Sc2AlN3(0 0 1) slab (space group I4/mmm), 6.5 Å thick
functional: PBEsol
mean nearest-neighbour distance: 2.048 angstrom
film thickness measured between the outermost atomic centers: 4.132 angstrom
minimum atomic pair distance r_min: 2.030 angstrom

rock-salt ZrN(1 1 0) slab (space group Fm-3m), 4.9 Å thick
functional: PBE
mean nearest-neighbour distance: 2.229 angstrom
film thickness measured between the outermost atomic centers: 3.102 angstrom
minimum atomic pair distance r_min: 2.211 angstrom

MnCoPtNi(1 1 0) slab (space group Pmm2), 8.5 Å thick
functional: PBEsol
mean nearest-neighbour distance: 2.462 angstrom
film thickness measured between the outermost atomic centers: 6.674 angstrom
minimum atomic pair distance r_min: 2.424 angstrom

3R-NbS2, isolated sheet, 5 layers thick
functional: rev-vdW-DF2
mean nearest-neighbour distance: 2.477 angstrom
thickness between the outermost atoms: 27.34 angstrom
average spacing between adjacent layers: 6.049 angstrom

ordered Ta0.5Nb0.5N(11-20) slab (space group P-6m2), 8.9 Å thick
functional: PBE
mean nearest-neighbour distance: 2.117 angstrom
film thickness measured between the outermost atomic centers: 7.415 angstrom
minimum atomic pair distance r_min: 2.012 angstrom

TiCuAl4(1 0 0) slab (space group P4/nmm), 4.0 Å thick
functional: PBE
mean nearest-neighbour distance: 2.529 angstrom
film thickness measured between the outermost atomic centers: 3.811 angstrom
minimum atomic pair distance r_min: 2.412 angstrom

WC-type WN(11-20) slab, 4.3 Å thick
functional: LDA
mean nearest-neighbour distance: 2.072 angstrom
film thickness measured between the outermost atomic centers: 2.644 angstrom
minimum atomic pair distance r_min: 2.047 angstrom

delta-Ni2Al3(0001) slab (space group P-3m1), 9.8 Å thick
functional: PBE
mean nearest-neighbour distance: 2.426 angstrom
film thickness measured between the outermost atomic centers: 8.194 angstrom
minimum atomic pair distance r_min: 2.412 angstrom

Cu2InAlO4(11-20) slab (space group P-3m1), 6.2 Å thick
functional: PBE
mean nearest-neighbour distance: 1.871 angstrom
film thickness measured between the outermost atomic centers: 5.205 angstrom
minimum atomic pair distance r_min: 1.819 angstrom

Hf2ZrC3(0 0 1) slab (space group Immm), 9.8 Å thick
functional: LDA
mean nearest-neighbour distance: 2.204 angstrom
film thickness measured between the outermost atomic centers: 7.992 angstrom
minimum atomic pair distance r_min: 2.149 angstrom

ZnGeN2 (space group R3m), (11-20) surface, 8.1 Å film
functional: PBE
mean nearest-neighbour distance: 1.865 angstrom
film thickness measured between the outermost atomic centers: 7.011 angstrom
minimum atomic pair distance r_min: 1.754 angstrom

MoGeSi (space group Fdd2), (010) surface, 4.4 Å film
functional: r2SCAN
mean nearest-neighbour distance: 2.505 angstrom
film thickness measured between the outermost atomic centers: 2.491 angstrom
minimum atomic pair distance r_min: 2.448 angstrom

Ti2Ag(1 1 0) slab (space group I4/mmm), 8.1 Å thick
functional: LDA
mean nearest-neighbour distance: 2.712 angstrom
film thickness measured between the outermost atomic centers: 5.901 angstrom
minimum atomic pair distance r_min: 2.675 angstrom

Si2CGe(11-20) slab (space group R3m), 3.5 Å thick
functional: PBE
mean nearest-neighbour distance: 1.944 angstrom
film thickness measured between the outermost atomic centers: 2.959 angstrom
minimum atomic pair distance r_min: 1.783 angstrom

Be3Mn(1 1 1) slab (space group Pm-3m), 11.2 Å thick
functional: PBEsol
mean nearest-neighbour distance: 2.210 angstrom
film thickness measured between the outermost atomic centers: 9.433 angstrom
minimum atomic pair distance r_min: 2.124 angstrom

rock-salt TiN (space group Fm-3m), (110) surface, 7.4 Å film
functional: PBEsol
mean nearest-neighbour distance: 2.010 angstrom
film thickness measured between the outermost atomic centers: 5.872 angstrom
minimum atomic pair distance r_min: 1.963 angstrom